Computed values

Formula  Case  Functional  Remark  Average effective coordination number of Ge  ⟨d_bond⟩ of Ge [Å]  Average Bader charge of Ge [e]  Bond-vector change averaged over bonds far from the dopants [Å]
unsupported (101) nanosheet comprising 6 cationic layers of t-Hf0.5Zr0.5O2 (P42/nmc)  indexed on a 3.6 × 3.6 × 5.2 Å cell, Hf and Zr in alternate planes, bare, doped with 1 Ge for Hf per 45 Å² cell, dopants in the second cation layer  r²SCAN+rVV10  not checked against measurements  4.0  1.802  2.46  0.03
a free-standing (101) film of 6 cation layers cut from tetragonal (P42/nmc) ZrO2  indexed on a 3.6 × 3.6 × 5.2 Å cell, bare, doped with 1 Ge for Zr per 45 Å² cell, dopants in the second cation layer  r²SCAN+rVV10  not checked against measurements  4.0  1.802  2.46  0.04